Computed values

| formula | symmetry | theory | volume [Å³ per atom] |
|---|---|---|---|
| Si10C8SnGe | P1, triclinic | DFT (PBE) | 12.9 |
| LiHF2 | R-3m | SevenNet-l3i5 (machine-learned potential) | 8.9 |